| Formula | Space group | System | Method | Remark | Result |
|---|---|---|---|---|---|
| reaction of HF₂⁻ with the SiGe oxide model cluster Ge(OH)₃-OSiH₃ in water that breaks the Ge–O bond | - | 6 additional explicit H₂O, etchant at 1 mol L⁻¹, associative reaction path | ωB97M-V/SMD//B3LYP-D4 | this method missed its lab check | ΔEel(separated reactants → reactant complex) -48.5 kJ/mol; electronic energy of the first transition state (Ge-F bond formation) relative to the separated reactants -37.6 kJ/mol; electronic energy ΔE of the addition intermediate referenced to the free reactants -60.2 kJ/mol; relative electronic energy of transition state 2 (Ge-O scission and H transfer, separated reactants as zero) -28.4 kJ/mol; electronic energy of the post-reactive complex measured from the reactants at infinite separation -74.9 kJ/mol |
| β-Si3N4 | P63/m | Ir on Si's site, charge 0, spin 1/2, about Cs symmetry, nucleus: Si with 4 N at 1.69 to 1.74 Å, 3.13 Å from the atom with the most spin, mean of 2 alike | PBEsol on HSE06 geometries | - | atomic spin population (Voronoi partitioning) 0.013 electrons |
| amorphous In-Ga-O with In:Ga = 3:1 | - | O atom (bonded to 2 In and 2 Ga; 3.45 Å from the defect) at interstitial H (charge -1; as a hydroxyl; nearest metals In at 2.5 Å, Ga at 2.7 Å, In at 2.8 Å, In at 2.8 Å and In at 3.1 Å) | HSE06 on r²SCAN geometries | such values missed their lab check; a learned potential made the glass; metals trap two of the electrons, and in HSE06 such forms are almost never as stable as charge +1 | ¹⁷O quadrupole coupling constant (C_Q) 1.68 MHz |
| dissociation of SiH₄* into SiH₃* and H* on the Si-terminated Mo₃Si(110) surface precovered with 8.9 Si atoms/nm² | - | surface cell area 1.35 nm² | optB88-vdW//rev-vdW-DF2 | the same calculation in rev-vdW-DF2 missed its lab check on clean surfaces' barriers | Ea from the adsorbed reactant 0.60 eV; reverse activation barrier from the separately adsorbed products 1.41 eV; Ea,app (from the gas-phase reactant) 0.26 eV |
| rupture of the Si–H bond in Si(OH)₃-H by hydrolysis in aqueous medium with H₃PO₄ as promoter | - | 3 additional explicit H₂O, etchant at 1 mol L⁻¹, associative reaction path | ωB97M-V/C-PCM//B3LYP-D4 | this method missed its lab check | ΔG‡(25 °C, largest rise from reactants or any earlier minimum) 109.4 kJ/mol; common logarithm of the transition-state theory (TST) rate per bond per second in 1 molar etchant at 25 °C -6.4 |
| HfZrO4 | Pc | Si on Hf's site, net spin 1 μB at charge +1 and 0 μB at charge 0 | DD-r²SCAN | it has rearranged away from the named sites; such barriers missed their lab check, and real ones can be far lower | classical e⁻ capture barrier (CCD curve crossing, q_initial = +1) 1.92 eV |
| gaseous Rh(OH)3F3 | - | - | ωB97M-V//ωB97X-D3(BJ) | the doublet is spin-contaminated, so the true gap may be twice this | doublet–quartet gap, E_doublet − E_quartet 1.9 kJ/mol |
| wurtzite GaN | P6₃mc | bismuth-for-gallium substitution (Bi_Ga), +2 charge state, 1 × 10²⁰ defects per cm³, at 300 K within the relaxation time approximation, excluding scattering by free carriers | HSE06 (partly with r²SCAN force constants) + T-matrix and Boltzmann transport | the same calculation in r2SCAN missed its lab check on dopants that give free carriers; the defect's scattering is probably a little low; from a small supercell, whose images affect the defect strongly | phonon frequency f_50 at 50% of the accumulated κph 1.9 THz; phonon mean-free-path threshold below which 50% of heat conduction occurs 530 nm |
| bare Al(111) | - | ordered monolayer of the alcohol C10H5F17O (R-OH → RO* + ½ H2, R = 1H,1H,2H,2H-perfluorodecyl), 2.9 molecules per nm², 1 per cell | rev-vdW-DF2 | this kind of calculation missed its lab check; such tilts were far too large | inclination of the molecular tails to the surface normal 47 ° |
| cubic AlSb | F4̄3m | Sb knock-on, PKA coordinated by 4 Al, 144-atom supercell, 0 K, recoil direction [-0.2 -1 -0.57], 29° from the direction to a bonded neighbor, impact parameter 1.3 Å with the Al atom 2.3 Å ahead, single trajectory, PKA energy 17.2 eV | r²SCAN molecular dynamics | - | potential energy increase ΔU with respect to the ideal lattice after 75.99 fs 9.82 eV; potential energy increase ΔU with respect to the ideal lattice after 117.63 fs 12.21 eV; potential energy increase ΔU with respect to the ideal lattice after 171.2 fs 13.79 eV; potential energy increase ΔU with respect to the ideal lattice after 258.86 fs 13.44 eV; potential energy increase ΔU with respect to the ideal lattice after 385.47 fs 10.68 eV; potential energy increase ΔU with respect to the ideal lattice after 577.49 fs 10.10 eV |
| diffusion of the pair of substitutional Ni and a vacancy on Cu sites along the (211) twin boundary in θ-CuAl2 | - | - | r2SCAN | not checked against measurements; a path might leave an antisite behind; may depend on the cell's width; a lower path may exist | migration barrier along [011̄] 1.95 eV; in-plane diffusion barrier ⊥ [011̄] 1.95 eV; lowest activation energy for migration along the boundary minus that in the bulk 0.43 eV; migration barrier in the easiest direction minus the bulk's, plus the segregation energy -0.07 eV |
| monoclinic HfO₂ | - | strontium-for-hafnium substitution adjacent to the oxygen vacancy (Sr_Hf–V_O), charge 0, on the O site with 3 Hf at 2.04 to 2.14 Å, atom: Sr with 7 O at 2.27 to 3.09 Å, part of the defect | PBEsol ΔSCF on r²SCAN geometries | such values missed their lab check, which had only other elements | Sr 3d core-level shift with respect to Sr_Hf in the -2 charge state 1.43 eV |
| pristine In₀.₅Ga₀.₅As(110) | - | surface Ga atom (bonded to 3 As, and to O of the adsorbate; 0.6 Å below the adsorbate-free surface's top heavy atom) beside intact adsorbed iPrOH, surface coverage 0.69 nm⁻² | r²SCAN ΔSCF on r²SCAN+rVV10 geometries | its lab check passed, but had no case like this; the alloy is an ordered stand-in; its calibration, in a metal, may not carry over | Ga 2p3/2 core ionization energy (relative to the vacuum level of the surface with no adsorbate, calibrated using one experimental peak) 1121.90 eV |
| cubic BN | F4̄3m | manganese-for-boron substitution (Mn_B), charge +1, spin 1/2, about D2d symmetry, nucleus: B with 4 N at 1.56 to 1.57 Å, 3.62 Å from the atom with the most spin, mean of 4 alike | r²SCAN on HSE06 geometries | - | ¹¹B quadrupolar coupling constant CQ -0.11 MHz; atomic spin population (Voronoi partitioning) 0.000 electrons |
| Ca on free-standing 1L h-BN with a single-ring hexavacancy | - | as adsorbed | r²SCAN+rVV10 | - | net Bader charge of Ca 1.55 e; local magnetic moment on the Ca atom from Hirshfeld partitioning 0.00 μ_B; total spin magnetic moment 0.0 μ_B; shortest Ca–N interatomic distance 2.40 Å |
| amorphous oxide with a metal composition of In:Ga:Zn = 3:1:1 | - | O atom (bonded to 2 In and 1 Zn; 3.32 Å from the defect) at an O vacancy with one H 2.2 Å away (charge -1; as H on metal; the missing O was bonded to 2 In and 1 Zn; the metals nearest to the vacant site are In at 1.6 Å, Zn at 1.7 Å, In at 2.4 Å, Ga at 3.3 Å and In at 3.5 Å) | r2SCAN | not checked against measurements; a learned potential made the glass; it may ionize in a larger cell; metals trap two of the electrons, and in HSE06 such forms are almost never as stable as charge +1; without the cell's charged background, about 0.2 eV higher per unit of positive charge; with the core hole its sign may differ | O 1s binding energy shift in the initial-state approximation, relative to the O mean in the pristine film -0.54 eV; initial-state O 1s core-level binding energy shift relative to the same atom in the defect-free structure 0.00 eV |
| cubic GaP | - | nitrogen-for-phosphorus substitution adjacent to a sulfur-for-phosphorus substitution (N_P–S_P), charge 0, spin 1/2, about Cs symmetry, nucleus: Ga with 1 N at 2.03 Å and 3 P at 2.39 to 2.42 Å, 3.28 Å from the atom with the most spin, mean of 2 alike | HSE06 | this charge is never the stable one; rough, as it's sensitive to the k-mesh; the isotropic part lacks core polarization | gallium-69 hyperfine parameter along the principal axis of weakest coupling 104 MHz; ⁶⁹Ga A-tensor eigenvalue of intermediate magnitude 106 MHz; largest-magnitude principal value of the ⁶⁹Ga hyperfine tensor 118 MHz |
| Si atom on the Ga site of a Ga dangling bond backed by three N, near the interface of Si₃N₄ on the polar faces of GaN | - | depth 0.6 Å in the GaN, Ga-polar (0001) face against Si₃N₄, interface 1 | HSE06 | one site in one model; a hybrid's energy for a metal is a doubtful reference; not checked against measurements | passivation reaction energy (negative if exothermic) exchanging atoms with Si and α-Ga (Fermi level at mid-gap of GaN) -0.16 eV |
| a-InGaZnO₄ cooled at a rate of 3 × 10¹² K/s | - | O atom (bonded to 4 Zn; 3.46 Å from the defect) at an O vacancy holding one H (charge -1; as H on metal; the missing O was bonded to 2 In and 1 Zn; nearest metals In at 1.8 Å, In at 1.9 Å, Zn at 2.2 Å, Ga at 3.3 Å and Zn at 3.5 Å) | LAK on r²SCAN geometries | such values missed their lab check; a learned potential made the glass; it may ionize in a larger cell; metals trap two of the electrons, and in HSE06 such forms are almost never as stable as charge +1 | ¹⁷O quadrupole coupling constant (C_Q) -1.42 MHz |
| bare Ta(110) | - | C atom (bonded to O and 2 C, and to 2 Ta of the surface) of intact adsorbed acetylacetone (enol), coverage 0.81 per nm² | PBEsol ΔSCF on r²SCAN+rVV10 geometries | not checked against measurements | core-level C 1s binding-energy shift (relative to C bonded to O and 2 C in gaseous Hacac, 1.25, 1.43 and 1.50 Å from its heavy neighbours, after adding the adsorbate-free surface's work function) -2.03 eV |
| reaction CH₃OH* → CH₃* + OH* on Ru(101̄5) precovered with 1.8 PhEt per nm² | - | 1.69 nm² cell, PhEt: ethylbenzene | harmonic transition-state theory on RPBE//rev-vdW-DF2 | only an estimate, as no saddle converged | lg(k_rev/s⁻¹) at 300 °C, site-normalised, unit coverages -9.0; log10 of the reactive sticking coefficient at 300 °C, neglecting site blocking by the layer -15.6 |
| clean Si(111)-2×2 with adatoms | - | reaction PCl3(g) → PCl2* + Cl* (dissociative adsorption; PCl2 goes to the Si adatom and Cl to the Si rest atom) at an adatom and the nearest rest atom (bare Si and bare Si), 1.54 nm² cell | r²SCAN+rVV10 | - | TS distance between the P and Si atoms that become bonded 2.37 Å; TS distance between the Cl and Si atoms that become bonded 2.89 Å; TS bond length of the P–Cl bond that is cleaved 2.11 Å; lower-bound estimate of the transition structure's imaginary frequency 119 cm-1 |
| 4H-SiC | P6₃mc | iridium-for-carbon substitution (Ir_C), 4H structure, iridium relaxes away from the quasi-cubic carbon site, net charge -1, ignoring scattering by free carriers, mean over all directions | HSE06 (partly with r²SCAN force constants) + T-matrix and Boltzmann transport | the same calculation in r2SCAN missed its lab check on dopants that give free carriers; the defect's scattering is probably a little low; from a small supercell, whose images affect the defect strongly | critical defect concentration for a 10% drop in κL at 300 K 7.5e+17 cm⁻³; critical defect concentration for a 50% drop in κL at 300 K 1.9e+19 cm⁻³ |
| hydroxylated hexagonal La2O3(0001), with 10.0 OH per nm² | - | Zr atom (in C6H17N2OZr; bonded to 2 N and O, and to 2 O of the surface) of the adsorbed product of the step O-Zr(NEtMe)3* + H2O → O-Zr(NEtMe)2(OH)* + HNEtMe (earlier: Zr(NEtMe)4 binds at O-H and loses NEtMe as HNEtMe), coverage 0.83 per nm² | HSE06 ΔSCF on r²SCAN+rVV10 geometries | its lab check passed, but had no case like this; one of several forms of this termination; the surface is metastable, as it has a lower form; its calibration, in a metal, may not carry over; the product may have lower forms; a little less sure, as it converged slowly; less sure for a transition metal in a compound | Zr 3d5/2 core ionization energy (relative to the vacuum level of the surface with no adsorbate, calibrated using one experimental peak) 184.44 eV |
| the aqueous oxidation of the Si-Si bond of Si(OH)3-SiH2PH2 (a cluster model of phosphorus-doped silicon) by H2O2 | - | 3 further explicit waters, etchant at 1 mol/L, an alternative to the lowest path found, multistep oxidation | PBE0-D3(BJ)/SMD//B3LYP-D4 | this method missed its lab check | ΔG‡(25 °C, largest rise from reactants or any earlier minimum) 88.4 kJ/mol |
| Al:HfO₂ in the antipolar Pbca phase, 12.5 cation% Al, with compensating V_O on 3.12% of O sites | - | εxx = εyy = 0% referred to the polar phase's (111) plane, this phase's own lowest-energy orientation, one SQS realization, Hf₂₈Al₄O₆₂ | HSE06 on r²SCAN+rVV10 geometries | not checked against measurements; a more distorted form of the stress-free polar phase is lower | highest occupied level relative to that of the polar Pca2_1 film, aligned at the anions 0.02 eV; conduction band minimum relative to that of the polar Pca21 film (aligned at the anions) 0.12 eV |
| Zr on Si's site near the interface of orthorhombic Hf0.5Zr0.5O2(100) on amorphous SiO2 | - | 1.1 Å into the amorphous SiO2 from interface 1, at a site bonded to 4 O | HSE06 | one site in one model; a metastable level; this method missed its lab check; includes rebonding | vertical trap level above EV of orthorhombic Hf₀.₅Zr₀.₅O₂ for charge +1 to 0 3.13 eV; relaxation energy after the vertical transition from charge +1 to 0 2.40 eV; configuration-coordinate difference ΔQ between the +1 and 0 charge states 9.3 amu^½ Å |
| the aqueous cleavage of the Si-Si bond of Si(OSiH3)(SiH3)2-SiH3 (a cluster model of silicon under its native oxide) by HF2⁻ | - | 3 further explicit waters, etchant at 1 mol/L, associative path | ωB97M-V/C-PCM//B3LYP-D4 | this method missed its lab check | ΔG‡(25 °C, largest rise from reactants or any earlier minimum) 78.4 kJ/mol; common logarithm of the transition-state theory (TST) rate per bond per second in 1 molar etchant at 25 °C -0.9 |
| α-cristobalite SiO2(101) with 4.9 single silanols per nm² | - | band of the O-C stretch of CH3 bonded to O (the 3rd highest in wavenumber of 3 such; one mode per cell) at the reacting site before the step O-Hf(OMe)3* + H2S → O-Hf(OMe)2(SH)* + MeOH (earlier: Hf(OMe)4 monomer binds at O-H and loses OMe as MeOH), 1.6 nm² cell | rev-vdW-DF2 | - | mean length of the bonds involved in the stretch 1.431 Å |
| reaction Ir(cod)(Cp)* + O* → Ir(cod)* + cyclo[CH(O)CHCHCHCH]* on Ir(211) precovered with 7.7 O per nm² | - | 1.82 nm² cell, cod: 1,5-cyclooctadiene | RPBE//rev-vdW-DF2 | the path may rise further; the barrier may be too low, as DFT didn't follow the whole path; only an estimate, as no saddle converged | ETS − EIS, with the reactants adsorbed separately as the initial state 1.28 eV |
| corundum (Al₂O₃) | - | cadmium-for-aluminum substitution (Cd_Al), charge 0, spin 1/2, about C1 symmetry, nucleus: O with 3 Al at 1.83 to 1.95 Å and 1 Cd at 2.23 Å, 2.67 Å from the atom with the most spin | r²SCAN on HSE06 geometries | in a test radical the isotropic part was over 25% off the all-electron value | a_iso(¹⁷O) -8.82 MHz; ¹⁷O dipolar hyperfine coupling T (A∥ = a_iso + 2T) -11.3 MHz |
| interstitial oxygen near the interface between amorphous Al₂O₃ and the underlying amorphous InGaZnO₄ | - | in a-InGaZnO₄, 3.0 Å from interface 2, bonded to 1 In, 1 O and 1 Zn for q = 0, to 1 Al, 2 In and 1 Zn for q = -2 | r2SCAN | one site in one model; a metastable level in HSE06; the glass itself may hold the carrier; not converged with the cell's size; its depth differs with its charge; the same calculation in HSE06 missed its lab check | (0/-1) charge transition level above the VBM of amorphous InGaZnO₄ 0.61 eV |